SbVC2 in R3m, No. 160, neutral carbon vacancy (4-fold site), 28-atom cell / GGA-PBE / mean radial displacement of the defect's first coordination shell (positive outward) -0.352 Å / maximum displacement of a host atom from its unrelaxed position 0.605 Å
HfW2NbO8 in P2/m, No. 10 / GGA-PBEsol / a 4.920 Å / lattice parameter b 2.879 Å / lattice parameter c 9.834 Å
CaNiPI in R3m, No. 160, 2D form, 1 layer / PBE+D3(BJ) / cleaving energy 0.4 J m-2
rutile RuO2, oxygen-site chlorine, 1 in 16 / SevenNet-0 (machine-learned potential) / substitutional energy 1.8 eV